Crystal, Space group, Case, Theory, Mean density of states in a window of roughly ±0.2 eV centred on E_F [states/eV per atom]
NbS2, P-6m2, "sheet, 1 layer", DFT (LDA), 0.864
NbNi₂Sn, "Fm-3m, no. 225", "(1 1 0) slab, 6.5 Å slab", DFT-r2SCAN, 0.912
HfCuGe2, P4/nmm, -, DFT-HSE06, 0.313
Ni₂Si₄Ti₃, "C2/m, no. 12", "(0 0 1) slab, 6.8 Å slab", DFT-PBEsol, 0.813
Mo₄Nb₅, "I4/mmm, no. 139", -, DFT-r2SCAN, 0.639
AgAuCaSr, "F-43m, no. 216", "(1 1 0) slab, 7.9 Å slab", MS0, 0.645
Cl₄Cs₂I₂Nb, "I4/mmm, no. 139", "(1 0 0) slab, 7.7 Å slab", DFT-HSE06, 0.592
CuPt₃, "R-3m, no. 166", "(11-20) slab, 8.2 Å slab", DFT-HSE06, 0.771